{"compound": "C₈H₆N₂S₆", "space_group": "P2₁/c", "system": "P = 2 GPa", "method": "DFT-LDA", "effective mass of electrons [m_e]": 0.49}
{"compound": "H3 Li1 O2", "space_group": "C2/m", "system": "+1.5% equibiaxial strain in (001), other strain components zero", "method": "r²SCAN+D3(BJ)", "effective mass of electrons [m_e]": 0.55}
{"compound": "I1 Pb1 Sb1 Se2", "space_group": "C2/m", "system": "P = 3 GPa", "method": "GGA-PBEsol", "effective mass of electrons [m_e]": 0.21}
{"compound": "C₃H₃BrN₂O₃", "space_group": "P2₁/m", "method": "r²SCAN+D3(BJ)", "effective mass of electrons [m_e]": 4.55}
{"compound": "C₂H₆Cd", "space_group": "P2₁/c", "system": "P = 0.5 GPa", "method": "r²SCAN+D3(BJ)", "remark": "doubtful", "effective mass of electrons [m_e]": 0.82}
{"compound": "Ba2 Bi1 O6 Ru1", "space_group": "Fm-3m", "method": "GGA-PBEsol", "remark": "not the ground state; doubtful: the gap is so narrow that the bands may be inverted", "effective mass of electrons [m_e]": 1.43}
{"compound": "Mg1 O2 Zn1", "space_group": "P3m1", "system": "under uniaxial strain of +3% in the [11-20] direction", "method": "GGA-PBEsol", "effective mass of electrons [m_e]": 0.24}
{"compound": "Ag1 Al1 Mg1 Se3", "space_group": "Cm", "system": "under uniaxial strain of -2% in the [010] direction", "method": "MS0", "effective mass of electrons [m_e]": 0.19}
{"compound": "Ge1 Hg1 Li2 S2 Se2", "space_group": "Fmm2", "system": "ε_biax = +2% in the (001) plane", "method": "WC", "effective mass of electrons [m_e]": 0.16}
{"compound": "C2H6Br5SeTa", "space_group": "Cmc21", "system": "+1.6% biaxial strain in the (100) plane", "method": "mBEEF", "remark": "doubtful", "effective mass of electrons [m_e]": 4.47}
{"compound": "Gd1 O4 Sb1", "space_group": "P2/c", "method": "GGA-PBEsol", "effective mass of electrons [m_e]": 0.40}
{"compound": "CaSb4", "space_group": "P21/c", "method": "HSEsol", "effective mass of electrons [m_e]": 0.40}
{"compound": "Br3 In1 K1", "space_group": "R3", "system": "with the lattice vectors of KInCl₃", "method": "DFT-LDA", "effective mass of electrons [m_e]": 0.31}
{"compound": "Al1 Ga3 S2 Se2", "space_group": "P3m1", "system": "+2.4% strain along [1-100], no Poisson relaxation", "method": "HSE06+D3", "effective mass of electrons [m_e]": 0.50}
{"compound": "Al1 Ge1 O5 Y1", "space_group": "Pbam", "system": "ε_biax = +4.5% in the (010) plane", "method": "r²SCAN", "effective mass of electrons [m_e]": 0.45}
{"compound": "Cl6 In1 Na2 Sc1", "space_group": "R3", "system": "under uniaxial strain of +0.75% in the [1-100] direction", "method": "GGA-PBEsol", "remark": "doubtful", "effective mass of electrons [m_e]": 4.95}
{"compound": "Ga1 In3 Mg2 O8", "space_group": "R-3m", "method": "GGA-PBEsol", "effective mass of electrons [m_e]": 0.25}
{"compound": "Li1 Na1 S2 Zn1", "space_group": "P3m1", "method": "rSCAN", "effective mass of electrons [m_e]": 0.23}
{"compound": "Al1 Li1 O2", "space_group": "P6₃/mmc", "system": "P = 12 GPa", "method": "GGA-PBEsol", "effective mass of electrons [m_e]": 0.51}
{"compound": "Mg1 Se1 Te4 Zn4", "space_group": "R3m", "method": "GGA-PBEsol", "effective mass of electrons [m_e]": 0.11}
{"compound": "Cl2 H1 K1", "space_group": "R-3m", "method": "AM05", "effective mass of electrons [m_e]": 0.52}
{"compound": "Ag1 F2 H1", "space_group": "P6₃/mmc", "method": "MS1", "effective mass of electrons [m_e]": 0.58}
{"compound": "YScSe2O6F2", "space_group": "Pm", "system": "+1.6% biaxial strain in the (010) plane", "method": "TASK", "remark": "doubtful", "effective mass of electrons [m_e]": 1.98}
{"compound": "Pt1 S4 Sn1", "space_group": "P3m1", "system": "ε_biax = -1% in the (0001) plane", "method": "rev-vdW-DF2", "effective mass of electrons [m_e]": 0.54}
{"compound": "Y3BiO7", "space_group": "Cmcm", "method": "r²SCAN", "effective mass of electrons [m_e]": 0.65}
{"compound": "H6 Li1 Rb2 Sc1", "space_group": "Fm-3m", "method": "HSE12", "effective mass of electrons [m_e]": 0.73}
{"compound": "C₁₄H₄Se₁₂", "space_group": "P2₁", "system": "with the lattice vectors of C₁₄H₄S₁₂", "method": "rev-vdW-DF2", "effective mass of electrons [m_e]": 3.11}
{"compound": "InGa4AlP6", "space_group": "Pmm2", "method": "GGA-PBEsol", "remark": "doubtful", "effective mass of electrons [m_e]": 0.32}
{"compound": "rhombohedral BiFeO3", "space_group": "R3c", "system": "+2% biaxial strain in the (11-20) plane", "method": "r²SCAN", "effective mass of electrons [m_e]": 4.66}
{"compound": "brookite TiO₂", "system": "under uniaxial strain of -0.75% in the [100] direction", "method": "GFN1-xTB (tight binding)", "remark": "doubtful", "effective mass of electrons [m_e]": 2.80, "measured": "unstrained TiO2 (anatase, I41/amd): electron mass = 1 m_e (smallest effective mass, slightly oxygen-deficient)"}
{"compound": "Pb1 S1 Se3 Zn3", "space_group": "Pmm2", "method": "HSE", "effective mass of electrons [m_e]": 0.29}
{"compound": "H1 Li1 Te1", "space_group": "Pmc2₁", "system": "+2.25% equibiaxial strain in (100), other strain components zero", "method": "GGA-PBEsol", "remark": "doubtful", "effective mass of electrons [m_e]": 0.50}